PBEsol run on AuBe5-type ZrNi5 in F-43m finished: phonon contribution to the resistivity at T = 300 K along the best-conducting axis = 24.53 μΩ cm, mean spin polarisation of the phonon-limited current = 25 %, absolute value of the average spin polarisation of the phonon-limited current = 25 %, maximum current spin polarization in any direction (electron–phonon scattering only) = 25 %